Simulation summary

| compound | space group | system | functional | remark | result |
|---|---|---|---|---|---|
| tetragonal BaLi2AsP | I4mm, no. 107 | - | SCAN+rVV10 | - | formation enthalpy -1.01 eV/atom |
| orthorhombic B4Al3Sb4As3 | Imm2, no. 44 | - | PBEsol | - | formation enthalpy 0.24 eV/atom |
| tetragonal NiLa3N3 | P4/mmm, no. 123 | - | MACE-MPA-0 (machine-learned potential) | - | elastic stiffness coefficient c44 23.53 GPa; Poisson's ratio νH in the Hill approximation 0.336; longitudinal wave speed cL in a polycrystal 4.798 km s⁻¹; vt (polycrystal) 2.384 km s⁻¹; elastic Debye temperature θD 306.5 K |
| trigonal ordered CdS0.25Te0.75 | P3m1, no. 156 | - | HSE06 | - | calculated lowest direct bandgap 1.140 eV |
| CdHgZn4S6 | P3m1 | - | PBEsol | - | elastic stiffness coefficient c33 137.4 GPa; elastic stiffness coefficient c44 21.54 GPa; Poisson's ratio νH in the Hill approximation 0.336; longitudinal wave speed cL in a polycrystal 4.558 km s⁻¹; vt (polycrystal) 2.263 km s⁻¹; elastic Debye temperature θD 273.5 K |
| tetragonal VCu2NaS4 | P-42m, no. 111 | uniaxial [110] strain of +1.2% | HSE06 | - | mean transverse normal strain -0.318 % |
| rhombohedral Sn2ZnCa4 | R-3m, no. 166 | - | MS1 | doubtful: it includes the strain energy of another functional's geometry | formation enthalpy -0.54 eV/atom |
| rhombohedral Pd4MgO8 | R-3m, no. 166 | under +2.4% shear between [11-20] and [1-100] | r²SCAN | - | strain energy -16.81 meV/atom; shear stress -3.350 GPa |
| monoclinic Pt4SnS10 | C2/m, no. 12 | at a pressure of 1.5 GPa | r2SCAN+D3(BJ) | - | calculated band-gap energy 0.79 eV |
| monoclinic ordered Hf0.5Zr0.25Ti0.25Se2 | P2, no. 3 | (100) biaxial strain, ε∥ = +1.6%, ε⊥ = 0 | optB88-vdW | - | calculated band-gap energy 0.23 eV |
| orthorhombic WGeO4 | Pnna, no. 52 | (001) biaxial strain, ε∥ = +2%, ε⊥ = 0 | HSE06 | - | calculated lowest direct bandgap 2.259 eV |
| ScPtNiCu | Pmmm | - | PET-OMat-S (machine-learned potential) | without LO-TO splitting | ω_max(Γ) 263 cm⁻¹ |
| tetragonal In4AgY5 | P4/mmm, no. 123 | - | r²SCAN | - | a 3.585 angstrom; c-axis lattice parameter 20.18 angstrom; theoretical density 6.475 g cm⁻³; average distance from each atom to its closest neighbor 3.224 angstrom |
| rhombohedral WCoY2O6 | R-3, no. 148 | - | PBEsol | - | formation enthalpy -2.43 eV/atom |
| CdZnSSe | P63mc | - | WC | doubtful: it includes the strain energy of another functional's geometry | formation enthalpy -0.66 eV/atom |
| cubic AlCuAgMn | F-43m, no. 216 | - | mBEEF | - | electronic DOS in a window of about ±0.2 eV centered on the Fermi energy 0.343 states/eV per atom; average Fermi velocity 8.133 10⁵ m/s; spin polarization ratio near the Fermi energy -24.20 %; largest single-site spin moment (m_max) 3.955 Bohr magnetons |
| La2ScSn2 | Immm | - | SevenNet-l3i5 (machine-learned potential) | - | K0 51 GPa |
| tetragonal Hf2Pr2O5S2 | I4/mmm, no. 139 | - | MACE-MPA-0 (machine-learned potential) | without LO-TO splitting | ω_max(Γ) 822 cm⁻¹ |
| Ge5SSe3Te | I4mm | - | HSE06 | - | calculated band-gap energy 0.53 eV |
| antifluorite Mg2Ge | Fm-3m | - | vdW-DF2 | - | average volume per atom 22.8 A^3/atom |
| rhombohedral Hg2Cd5S7 | R3m, no. 160 | - | SevenNet-l3i5 (machine-learned potential) | without LO-TO splitting | ω_max(Γ) 275 cm⁻¹ |
| monoclinic ZrIn2Br2I4 | C2/m, no. 12 | - | HSE06 | - | average volume per atom 40.5 A^3/atom |
| 87R-silicon carbide | R3m, no. 160 | uniaxial [1-100] strain of +0.75% | HSE06 | - | mean transverse normal strain -0.108 % |
| monoclinic MnCdTe2 | Cm, no. 8 | - | HSE06 | - | magnetic moment per atom 0.00 Bohr magnetons per atom |
| rhombohedral MoNiMn2O6 | R3, no. 146 | - | PBEsol | doubtful | electronic DOS in a window of about ±0.2 eV centered on the Fermi energy 0.542 states/eV per atom; spin polarization ratio near the Fermi energy -12.38 %; largest single-site spin moment (m_max) 3.573 Bohr magnetons |
| SrCaSnGeSe4 | P-1 | - | PBEsol | doubtful: it relaxed to a cell whose proportions differ from the given one's by over 8% | conduction-band effective mass 0.41 m₀ |
| MgGa2SnO6 | R3 | - | SevenNet-0 (machine-learned potential) | - | lowest optical phonon frequency at Γ (imaginary shown as negative) 141.8 cm⁻¹ |
| Ce2AgAuSi2 | P3m1 | - | PBEsol+SOC | - | electronic DOS in a window of about ±0.2 eV centered on the Fermi energy 3.053 states/eV per atom; largest single-site spin moment (m_max) 0.666 Bohr magnetons; largest orbital moment magnitude on any atom 0.510 Bohr magnetons |
| tetragonal Mn5Si2Al | I4/mmm, no. 139 | at the lattice parameters of Mn5Ga2Al | PBEsol | - | magnetic moment per atom 1.02 Bohr magnetons per atom |
| karelianite (vanadium sesquioxide) | - | (11-20) plane strained biaxially by +1% | LDA | - | magnetic moment per atom 0.37 Bohr magnetons per atom |
| monoclinic TlLa2NaS4 | P2/m, no. 10 | - | r²SCAN | doubtful | conduction-band effective mass 0.91 m₀ |
| orthorhombic Sc3MgC | Cmmm, no. 65 | - | PBEsol | doubtful: the average over energy may be far from the value at the Fermi level itself, and can even change the other way | electronic DOS in a window of about ±0.2 eV centered on the Fermi energy 1.242 states/eV per atom |